First-principles data

| crystal | symmetry | case | theory | remark | result |
|---|---|---|---|---|---|
| MoFe3Si2 | P4/mmm | - | SCAN | - | mean density of states in a window of roughly ±0.4 eV centred on EF 0.482 states/eV per atom |
| IrAsO4 | I41md | - | vdW-DF-cx | - | mean density of states in a window of roughly ±0.4 eV centred on EF 0.466 states/eV per atom; largest on-site spin moment 0.000 μ_B |
| Sr2MgAl2In | Cm | - | r2SCAN+SOC | - | mean density of states in a window of roughly ±0.4 eV centred on EF 0.419 states/eV per atom |
| omega-Nb | P6/mmm | - | DFT-HSE06 | - | mean density of states in a window of roughly ±0.4 eV centred on EF 0.825 states/eV per atom; highest zone-center phonon frequency of the computed cell 256.9 1/cm |
| CoNi2Cu3Zn3Al3 | Cmm2 | - | AM05 | - | mean density of states in a window of roughly ±0.4 eV centred on EF 0.439 states/eV per atom |
| carborundum | Ama2 | - | rev-vdW-DF2 | - | mean density of states in a window of roughly ±0.4 eV centred on EF 0.158 states/eV per atom |
| ordered BaHf0.5Zr0.5Au2Ga2 | Imm2 | - | BEEF-vdW | - | mean density of states in a window of roughly ±0.4 eV centred on EF 0.487 states/eV per atom; energy of mixing ΔE_mix (reference states: BaHfAu2Ga2 and BaZrAu2Ga2, both in space group P-6m2) -0.034 meV per atom |
| ordered SnSi0.5Ge0.5Se3 | R3 | - | AM05 | - | mean density of states in a window of roughly ±0.4 eV centred on EF 0.402 states/eV per atom; energy of mixing ΔE_mix (reference states: SnGeSe3 and SnSiSe3, both in space group R-3) 8.862 meV per atom |
| Ti2BiSbAs2 | Cm | - | DFT-HSE06 | - | mean density of states in a window of roughly ±0.4 eV centred on EF 0.220 states/eV per atom; energy of mixing ΔE_mix (reference states: Ti2BiSb3 and Ti2BiAs3, both in space group Fmm2) 10.02 meV per atom |
| Ir2AgAuSn8 | I4/mmm | shear strain of +2.25% between the [001] and [100] directions | DFT-r2SCAN | - | mean density of states in a window of roughly ±0.4 eV centred on EF 0.396 states/eV per atom; strain energy 0.846 meV per atom; τ_shear 0.523 GPa |
| AgAs2F12 | P-1 | - | rVV10 | - | mean density of states in a window of roughly ±0.4 eV centred on EF 0.225 states/eV per atom; shear modulus (VRH average) 8.37 GPa; E_Hill 21.96 GPa; highest zone-center phonon frequency of the computed cell 694.3 1/cm; νH 0.312 |
| Hf2Ti2AsSb | I4mm | - | HSE03 | - | mean density of states in a window of roughly ±0.4 eV centred on EF 0.478 states/eV per atom |
| ordered Ge0.5Si4.5C | Pmm2 | +2.4% [100] uniaxial strain | rev-vdW-DF2 | - | mean density of states in a window of roughly ±0.4 eV centred on EF 0.045 states/eV per atom |
| ZrMoSe4 | Pmmn | - | GFN1-xTB (tight binding) | doubtful: it relaxed to a cell whose proportions differ from the given one's by over 8% | mean density of states in a window of roughly ±0.4 eV centred on EF 0.691 states/eV per atom |
| Zr3Ti3Mn2CoPd3 | Cmm2 | - | DFT-r2SCAN | - | mean density of states in a window of roughly ±0.4 eV centred on EF 0.815 states/eV per atom; highest zone-center phonon frequency of the computed cell 285.4 1/cm; energy of mixing ΔE_mix (reference states: ZrTiCoPd and ZrTiMnPd, both in space group P4mm) 10.33 meV per atom |
| Fe3N2 | I4/mmm | +1.5% [100] uniaxial strain | DFT-HSE06 | not the ground state | mean density of states in a window of roughly ±0.4 eV centred on EF 0.326 states/eV per atom; largest on-site spin moment 3.765 μ_B; strain energy 2.039 meV per atom; applied uniaxial stress (σ > 0 for tension) 3.890 GPa |
| GaSbS2 | P2/c | - | BEEF-vdW | - | mean density of states in a window of roughly ±0.4 eV centred on EF 0.137 states/eV per atom |
| TiSn3Se8 | P2/m | +1.2% uniaxial strain along [100] | HSE06+D3(BJ) | - | mean density of states in a window of roughly ±0.4 eV centred on EF 0.120 states/eV per atom; strain energy 1.104 meV per atom; applied uniaxial stress (σ > 0 for tension) 1.195 GPa |
| Ti3CuN2 | P6_3/mmc | - | DFT (LDA) | - | mean density of states in a window of roughly ±0.4 eV centred on EF 0.631 states/eV per atom |
| PtTiNb2S8 | P3m1 | +1.2% biaxial strain parallel to (0001) | r2SCAN+D3(BJ) | - | mean density of states in a window of roughly ±0.4 eV centred on EF 0.391 states/eV per atom; strain energy 3.483 meV per atom; mean in-plane stress σ∥ (positive = tensile) 2.285 GPa |
| Mo2RuIr5Al4 | I4/mmm | - | BEEF-vdW | - | mean density of states in a window of roughly ±0.4 eV centred on EF 0.328 states/eV per atom |
| 4Hb-tantalum disulphide | - | - | r2SCAN+D3(BJ)-ATM | - | mean density of states in a window of roughly ±0.4 eV centred on EF 0.515 states/eV per atom |
| V2MoMn | P4/mmm | - | vdW-DF2 | - | mean density of states in a window of roughly ±0.4 eV centred on EF 0.768 states/eV per atom |
| IrCoCuAl3 | P4mm | - | DFT-PBEsol | - | mean density of states in a window of roughly ±0.4 eV centred on EF 0.290 states/eV per atom; degree of spin polarisation around EF -0.04 %; largest on-site spin moment 0.395 μ_B |